Simulation summary

[GGA-PBEsol] SrPdAs (P-6m2): C33 = 82.03 GPa, C44 = 29.38 GPa, Hill-averaged Poisson ratio = 0.304, polycrystalline longitudinal elastic wave velocity vl = 4.236 km/s, polycrystalline transverse sound velocity = 2.249 km/s, Debye temperature ΘD from the average sound velocity = 262.7 K
[PET-MAD-S 1.6 (machine-learned potential)] Tl2VSCl5 (I4mm, no. 107): lowest Γ-point phonon frequency excluding acoustic modes (imaginary reported as negative) = 17.59 cm⁻¹
[MACE-MPA-0+D3(BJ) (machine-learned potential)] rhombohedral Lu6MoO12 (R-3): compression modulus = 156 GPa
[PBEsol+D3(BJ)] Cs2AgSbF6 (Fm-3m), on the lattice of Cs2KSbF6: calculated smallest direct gap = 2.847 eV
[r²SCAN] θ-TaN (P-6m2, no. 187): density of states within about 0.2 eV of the Fermi energy = 0.028 states/eV per atom
[PET-MAD-S 1.6+D3(BJ) (machine-learned potential)] TeAsCl (P3m1, no. 156): E_form = -0.40 eV/atom
[r²SCAN] SrCu2SiTe4 (I222, no. 23): E_form = -0.51 eV/atom
[rev-vdW-DF2] Ni2Te3 (R-3m, no. 166), under 4.5 GPa pressure: cell volume per atom = 20.2 Å³ per atom